Computed values

According to MS-B86bl, Bi2 Ca5 O2 (No. 123) has an electron effective mass of 0.19 m₀.
According to DFT (PBEsol), Br1 Cl3 Cs3 Cu2 I1 (No. 119) has an electron effective mass of 0.44 m₀.